Task: estimate the rev-vdW-DF2//r²SCAN+rVV10 result for the reaction Ni(CO)* + CO(g) → Ni(CO)2* at the added Ni atom (originally bonded to 4 Cl) on NiCl2(10-14) slab with one more NiCl2 unit (surface unit cell of 1.44 nm²) (remark: not checked against measurements; another spin state is close in energy; its electronic state is in doubt).
Answer: reaction energy of the ligand's uptake -1.23 eV

Q: What does PBEsol on HSE06 geometries give for Zn on Si's site in beta-Si3N4 (space group P63/m) (charge -1, spin 1/2, about Cs symmetry, nucleus: Si with 4 N at 1.73 to 1.74 Å, 3.33 Å from the atom with the most spin, mean of 2 alike) (remark: the isotropic part lacks core polarization)?
A: The isotropic ²⁹Si hyperfine coupling a is 3.37 MHz and the axial ²⁹Si hyperfine coupling b (A∥ = a + 2b) is -0.40 MHz.